crystal & functional & remark & result & observed \\
\hline
hexagonal K$_3$Sb(10$\bar{1}$1) grown on delafossite CuCrO$_2$(1$\bar{1}$02) & r2SCAN+rVV10 with HSE06 band edges & - & band offset VBM(K$_3$Sb) − VBM(CuCrO$_2$) 1.14 eV; band offset CBM(K$_3$Sb) − CBM(CuCrO$_2$) -1.25 eV & - \\
Fd-3m Ge(110) on P-4m2 AlGaAs2(112) [zincblende (110)], fit 2 & r2SCAN+rVV10 with HSE06 band edges & not checked against measurements & band offset VBM(Ge) − VBM(AlGaAs$_2$) 0.93 eV; band offset CBM(Ge) − CBM(AlGaAs$_2$) -0.15 eV & - \\
Pna21 ZnGeN2(010) on P-4m2 Si3Ge(112) [diamond structure (110)] & r2SCAN+rVV10 with HSE06 band edges & - & band offset VBM(ZnGeN$_2$) − VBM(Si$_3$Ge) -1.89 eV; band offset CBM(ZnGeN$_2$) − CBM(Si$_3$Ge) 0.55 eV & - \\
F-43m InAs(110) on F-43m GaSb(110) & r2SCAN+rVV10 with dielectric-dependent hybrid r2SCAN band edges & - & band offset VBM(InAs) − VBM(GaSb) -0.58 eV & the interface of GaSb with InAs: valence band offset 0.51 eV (in size) \\
I-42d ZnGeAs2(110) on P-4m2 AlGaAs2(112) [zincblende (110)], fit 2 & r2SCAN+rVV10 with dielectric-dependent hybrid r2SCAN band edges & not checked against measurements & band offset VBM(ZnGeAs$_2$) − VBM(AlGaAs$_2$) 0.43 eV; band offset CBM(ZnGeAs$_2$) − CBM(AlGaAs$_2$) -0.44 eV & - \\
F-43m ZnSe(110) on Fm-3m LaP(100) & r2SCAN+rVV10 with HSE06 band edges & - & band offset VBM(ZnSe) − VBM(LaP) -0.90 eV; band offset CBM(ZnSe) − CBM(LaP) 1.36 eV & - \\
Pnma LaYO3(001) on R-3m CsICl2(01-12) & r2SCAN+rVV10 with HSE06 band edges & - & band offset VBM(LaYO$_3$) − VBM(CsICl$_2$) -0.14 eV; band offset CBM(LaYO$_3$) − CBM(CsICl$_2$) 3.01 eV & - \\
HfO$_2$(001) (Pbca) grown on cubic Lu$_2$O$_3$(100) & r2SCAN+rVV10 with HSE06 band edges & - & band offset VBM(HfO$_2$) − VBM(Lu$_2$O$_3$) -0.97 eV; band offset CBM(HfO$_2$) − CBM(Lu$_2$O$_3$) -0.68 eV & - \\